Simulation summary

Q: What does RPBE give for a 2D slab of Hf₄S₄Te₃Se (remark: doubtful: it includes the strain energy of another functional's geometry)?
A: The enthalpy of mixing from the two-dimensional end members HfSSe and HfSTe of the same structure type is -0.135 meV atom⁻¹.